AgS4Ta2 in P3m1 was studied in r²SCAN+rVV10, where its product of resistivity and electron mean free path along the least favourable axis equals 387 ×10⁻¹⁶ Ω m². CsLiO8Os2 in C2/m was studied in HSE06, where its calculated bandgap energy equals 1.76 eV. Li2MoO8P2 in Cc was studied in r²SCAN+U, where its saturation magnetisation μ_0M_s equals 0.14 T. Within r2SCAN, Ir9Ti2Zn in P4/mmm is found to have an ωp of 5.01 eV, an rms electron group velocity at EF of 3.66 ×10⁵ m/s, a product of electrical resistivity ρ and carrier mean free path λ of 8.22 ×10⁻¹⁶ Ω m², a lowest plasma frequency ωp of 4.27 eV, a largest principal plasma frequency of 5.34 eV and a ρλ product along the best axis of 7.31 ×10⁻¹⁶ Ω m². Within r²SCAN+rVV10, RbSe4TaTl2 in I-42m is found to have a mean net atomic charge of Rb from Bader analysis of 0.80 e, a mean net atomic charge of Tl from Bader analysis of 0.54 e, a mean net atomic charge of Ta from Bader analysis of 1.81 e and a mean net atomic charge of Se from Bader analysis of -0.93 e. C4Hf8N3O in R-3m was studied in r2SCAN, where its density of states at the Fermi level with spin-orbit coupling equals 0.19 per eV per atom and its spin-orbit-corrected cohesive energy E_coh equals 7.63 eV/atom. Within r²SCAN+U, Fe8GaO16Zn3 in Pm is found to have a net magnetization of 0.04 μ_B/atom. germanium dioxide (GeO2) in Pbcn was studied in HSE06, where its calculated bandgap energy equals 4.01 eV. In experiments on GeO2 (amorphous), the optical gap is 5.63 eV. Pu5Ir3 in I4/mcm was studied in r2SCAN, where its ε1 at 633 nm equals -0.23 and its imaginary permittivity ε″ at 633 nm equals 27. Within r²SCAN+rVV10, C10H10N4NiS4 in C2/c is found to have a calculated direct band gap of 1.15 eV. Within r²SCAN+rVV10 shifted to the HSE06 gap, C6H18Cl2MnN18O4 in P3 is found to have an absorption threshold for vertical transitions at α = 1 μm⁻¹ of 5.37 eV, a calculated absorption onset relative to the band gap of 0.31 eV, an absorption threshold for vertical transitions at α = 10 μm⁻¹ of 6.23 eV, a direct contribution to the absorption coefficient at 589 nm of 0.00 per μm and a limiting efficiency of a 0.5-micrometre-thick solar cell based on the direct absorption spectrum of 0.0 %. Within r²SCAN shifted to the HSE06 gap, Li4O6RhTi in C2 is found to have a long-wavelength index of refraction of 2.37, a high-frequency dielectric constant ε∞ of 5.60, a refractive index n (λ = 589 nm) of 2.19, a Δn (long-wavelength limit) of 0.423, a birefringence Δn at 589 nm of 1.281 and an absorption threshold for vertical transitions at α = 1 μm⁻¹ of 1.67 eV.